Calculated properties

gallium-doped wurtzite AlN (16.7% of cation sites), fully relaxed, single Al40Ga8N48 SQS
functional: PBEsol
ε11^S (static, ⊥ c): 8.54
static dielectric constant along c at fixed strain: 9.95

wurtzite AlN with Gd on 16.7% of the cation sites, (0001) film at -3% biaxial strain, one quasi-random Al40Gd8N48 cell
functional: r2SCAN
remark: not checked against measurements
ε11^S (static, ⊥ c): 9.19
static dielectric constant along c at fixed strain: 10.83

wurtzite AlN with Mg on 4.17% of the cation sites and Ta on 2.08% of the cation sites, stress-free, one quasi-random Al45Mg2TaN48 cell
functional: PBEsol
ε11^S (static, ⊥ c): 8.49
static dielectric constant along c at fixed strain: 10.30

Ca and Sn co-doped wurtzite GaN (12.5% and 12.5% of cation sites, respectively), fully relaxed, single Ga36Ca6Sn6N48 SQS
functional: LDA
remark: not checked against measurements
ε11^S (static, ⊥ c): 11.11
static dielectric constant along c at fixed strain: 12.40

wurtzite GaN with Y on 8.33% of the cation sites, stress-free, one quasi-random Ga44Y4N48 cell
functional: LDA
remark: not checked against measurements
ε11^S (static, ⊥ c): 10.31
static dielectric constant along c at fixed strain: 11.78

lutetium-doped wurtzite AlN (8.33% of cation sites), (0001) film, equibiaxial strain 0%, one SQS realization, cell contents Al44Lu4N48
functional: PBEsol
remark: not checked against measurements
ε11^S (static, ⊥ c): 8.70
static dielectric constant along c at fixed strain: 10.60

Li and Si co-doped wurtzite AlN (12.5% and 25% of cation sites, respectively), fully relaxed, single Al30Si12Li6N48 SQS
functional: r2SCAN+rVV10
ε11^S (static, ⊥ c): 8.24
static dielectric constant along c at fixed strain: 9.58

indium-doped wurtzite Al0.67Sc0.33N (8.33% of cation sites), fully relaxed, single Al28Sc16In4N48 SQS
functional: PBEsol
ε11^S (static, ⊥ c): 10.29
static dielectric constant along c at fixed strain: 13.90

wurtzite AlN with Mg on 12.5% of the cation sites and Hf on 12.5% of the cation sites, with the dopants filling adjacent basal planes in turn, stress-free, Al36Mg6Hf6N48 cell
functional: r2SCAN+rVV10
ε11^S (static, ⊥ c): 8.73
static dielectric constant along c at fixed strain: 9.68

scandium-doped wurtzite GaN (50% of cation sites), (0001) film, equibiaxial strain +3%, one SQS realization, cell contents Ga24Sc24N48
functional: r2SCAN+rVV10
remark: not checked against measurements
ε11^S (static, ⊥ c): 11.95
static dielectric constant along c at fixed strain: 22.72

Mg and Si co-doped wurtzite Al0.75Sc0.25N (2.08% and 2.08% of cation sites, respectively), fully relaxed, single Al34Sc12SiMgN48 SQS
functional: LDA
ε11^S (static, ⊥ c): 9.43
static dielectric constant along c at fixed strain: 12.52

magnesium-doped wurtzite ZnO (16.7% of cation sites), (0001) film, equibiaxial strain 0%, one SQS realization, cell contents Zn40Mg8O48
functional: r2SCAN+rVV10
remark: not checked against measurements
ε11^S (static, ⊥ c): 7.92
static dielectric constant along c at fixed strain: 8.80

B4 AlN with 4.17% As occupancy of the anion site, Al48N46As2 supercell, cell shape and volume relaxed to zero stress
functional: HSE06
ε11^S (static, ⊥ c): 8.17
static dielectric constant along c at fixed strain: 9.92

silicon-doped wurtzite AlN (6.25% of the cation sites) with 2.08% compensating cation vacancies, fully relaxed, single Al44Si3N48 SQS
functional: r2SCAN+rVV10
ε11^S (static, ⊥ c): 7.92
static dielectric constant along c at fixed strain: 9.31

wurtzite AlN doped with 16.7% Sc on the cation sites, with the dopants aligned in continuous columns along the c axis, Al40Sc8N48 supercell, cell shape and volume relaxed to zero stress
functional: r2SCAN+rVV10
ε11^S (static, ⊥ c): 8.68
static dielectric constant along c at fixed strain: 10.99

Mg and Zr co-doped wurtzite AlN (8.33% and 8.33% of cation sites, respectively), (0001) film, equibiaxial strain +1%, one SQS realization, cell contents Al40Mg4Zr4N48
functional: r2SCAN+rVV10
remark: not checked against measurements
ε11^S (static, ⊥ c): 8.75
static dielectric constant along c at fixed strain: 11.50